At the r²SCAN+rVV10 level, ZrSe₂(0001) (P-3m1) with a Pt(111) (Fm-3m) overlayer shows a shortest distance across of 2.43 Å and an interface dipole of 0.552 eV.
At the r²SCAN+rVV10 level, I4/mmm Ba2ZrO4(001) on Fd-3m Ge(100), fit 4 shows a work of separation of 0.770 J/m², a shortest distance across of 1.80 Å and an interface dipole of -2.47 eV.
At the r²SCAN+rVV10 with HSE06 band edges level, P-3m1 MgI2(0001) on P42/mnm GeO2(100) shows a valence offset (film less substrate) of 2.85 eV and a conduction offset (film less substrate) of 3.24 eV.
At the r²SCAN+rVV10 level, ZnO(11-20) (P6₃mc) with a NdZn(110) (Pm-3m) overlayer (remark: this method failed a lab check: work of separation) shows a work of separation of 2.36 J/m².
At the r²SCAN+rVV10 level, NdMg₂(100) (Fd-3m) with a Fe₃C(110) (Pnma) overlayer shows a work of separation of 2.77 J/m², a shortest distance across of 2.51 Å and a contact potential of 1.36 eV.
At the r²SCAN+rVV10 level, K₂Pt(110) (Fm-3m) with an Al(110) (Fm-3m) overlayer, fit 3 (remark: this method failed a lab check: work of separation) shows a work of separation of 1.65 J/m².
According to r²SCAN+rVV10, GeTe(110) (Fm-3m) with a NbAs₂(001) (C2/m) overlayer has a shortest distance across of 2.53 Å and an interface dipole of -0.486 eV.
At the r²SCAN+rVV10 level, Fm-3m KH(100) on Pm-3m BaSnO3(100), fit 3 shows a work of separation of 1.99 J/m², a shortest distance across of 1.87 Å and an interface dipole of -2.50 eV.
At the HSE06 with r²SCAN's spin-orbit shift level, a vertical Mo₀.₇₅W₀.₂₅Se₂/GeSe heterostructure of monolayers shows a calculated lower sheet's gap of 1.82 eV and a calculated upper sheet's gap of 1.78 eV.
At the r²SCAN with HSE06 band edges level, PdSn on amorphous Al2O3 (remark: a learned potential made the glass; doubtful) shows a hole barrier of 4.16 eV.
According to r²SCAN+rVV10 with HSE06 band edges, a vertical HfSe₂/PtSSe heterostructure of monolayers has an electron barrier from the lower sheet into the upper of -0.827 eV.
According to r²SCAN+rVV10 with HSE06 band edges, CuAl₂(211) (I4/mcm)/BN(110) (F-43m) (remark: this method failed a lab check: a barrier's change between two metals on one substrate) has an electron barrier of 3.02 eV and a hole barrier of 2.77 eV.